DFT results

compound & system & theory & remark & sum of Si atomic spin populations [electrons] & sum of Zn atomic spin populations [electrons] \\
\hline
diamond cubic elemental silicon & substitutional Zn impurity paired with a substitutional Zn impurity, charge state 0, total spin 1, approximate point group D3d & r2SCAN on HSE06 geometries & the ground state is unsure; probably depends on the cell's size & 1.80 & 0.20 \\